Within DFT-HSE06, substitutional germanium paired with the vacancy in c-silicon (charge-state-specific ground-state geometry) (remark: the spin is unsure) is found to have a relaxation volume of the defect with charge 0 of -20.4 Å3, a lowest (most negative or least positive) strain derivative of the formation energy among defect orientations, (001) biaxial tension, q = 0 of 38 meV/%, an upper bound over defect orientations of the formation energy change per unit tensile biaxial strain in the (001) plane, defect charge 0 of 396 meV/%, a dE_f/dε for uniaxial stress ∥ [110] (ε > 0 in tension, q = 0, min. over orientations) of 16 meV/% and a strain derivative of the defect formation energy for uniaxial stress along [110] (tensile strain positive), charge state 0, maximum over defect orientations of 187 meV/%.

Within DFT-HSE06, the oxygen interstitial in 4H-silicon carbide (charge-state-specific ground-state geometry) (remark: not checked against measurements) is found to have a relaxation volume of the defect with charge 0 of 9.8 Å3, a rate of change of formation energy with (001) in-plane biaxial tensile strain at charge 0 of -48 meV/%, a dE_f/dε for uniaxial stress ∥ [100] (ε > 0 in tension, q = 0, min. over orientations) of -34 meV/% and a strain derivative of the defect formation energy for uniaxial stress along [100] (tensile strain positive), charge state 0, maximum over defect orientations of 11 meV/%.